Calculated properties

HSE06 on r2SCAN geometries predicts that a Zn atom (bonded to 4 O; 3.94 Å from the defect) at interstitial H (charge -1; as a hydroxyl; nearest metals Zn at 2.7 Å, In at 2.7 Å, Zn at 2.8 Å, Zn at 3.1 Å and Zn at 3.1 Å) in amorphous In-Zn oxide (In:Zn = 1:2) (remark: such values missed their lab check; a learned potential made the glass; it may ionize in a larger cell; metals trap two of the electrons, and in HSE06 such forms are almost never as stable as charge +1; includes a lasting rearrangement of the glass) has a QCC C_Q for Zn-67 of -13.7 MHz.